DFT-r2SCAN run on tetragonal PtS in P42/m, #84 finished: lowest zone-centre optic mode frequency (negative when imaginary) = 78.96 cm⁻¹
LC-ωPBE run on rhombohedral NaLi2MoF6 in R-3, #148, uniaxial strain ε = -3% along [0001] finished: lowest zone-centre optic mode frequency (negative when imaginary) = 115.7 cm⁻¹
DFT-PBEsol run on monoclinic Y2ScNa3O6 in C2/m, #12 finished: lowest zone-centre optic mode frequency (negative when imaginary) = 119.2 cm⁻¹, relative permittivity ε_r (electronic contribution, averaged over directions) = 3.709, isotropically averaged refractive index n(λ → ∞) = 1.926
DFT-HSE06 run on TaMo2Ga in P4/mmm finished: lowest zone-centre optic mode frequency (negative when imaginary) = 148.1 cm⁻¹
vdW-DF3-opt2 run on hexagonal Mo3Rh2Pt in P-6m2, #187 finished: lowest zone-centre optic mode frequency (negative when imaginary) = 69.45 cm⁻¹
DFT-r2SCAN run on D1a WNi4, uniaxial strain ε = +1% along [100] finished: lowest zone-centre optic mode frequency (negative when imaginary) = 178.9 cm⁻¹
DFT-HSE06 run on tetragonal Cu2AlBSe4 in I-4, #82, uniaxial strain ε = -3% along [001] finished: lowest zone-centre optic mode frequency (negative when imaginary) = 62.44 cm⁻¹
DFT-PBEsol run on orthorhombic Li5Ag3 in Cmmm, #65 finished: lowest zone-centre optic mode frequency (negative when imaginary) = 37.64 cm⁻¹
DFT (LDA) run on LiVTe2 in P63/mmc, +2% biaxial strain in the (0001) plane finished: lowest zone-centre optic mode frequency (negative when imaginary) = 39.63 cm⁻¹
DFT-r2SCAN run on monoclinic ordered GaP0.25Sb0.75 in Cm, #8, -1.6% isotropic strain within the (001) plane finished: lowest zone-centre optic mode frequency (negative when imaginary) = 40.43 cm⁻¹
MACE-MPA-0 (machine-learned potential) run on trigonal Mn2PtNi9 in P-3m1, #164 finished: lowest zone-centre optic mode frequency (negative when imaginary) = 95.69 cm⁻¹
DFT-PBEsol run on tetragonal ordered ZnSe0.5Te0.5 in P-4m2, #115 finished: lowest zone-centre optic mode frequency (negative when imaginary) = 56.75 cm⁻¹, mean phonon thermal conductivity κ_ph at a temperature of 300 K = 13.09 W m⁻¹ K⁻¹, κ_ph(300 K) perpendicular to the c axis = 13.15 W m⁻¹ K⁻¹, c-axis lattice thermal conductivity at 300 K = 12.95 W m⁻¹ K⁻¹, average lattice thermal conductivity of the isotopically pure crystal at 300 K = 13.56 W m⁻¹ K⁻¹